When monoclinic Rb₂KNaS₆ [No. 8] is calculated with MACE-MPA-0+D3(BJ) (machine-learned potential) (remark: doubtful: the cell and its end members may not have kept one structure), the energy of mixing from RbKS3 and RbNaS3 in the Cmc21 structure is 4.815 meV/atom.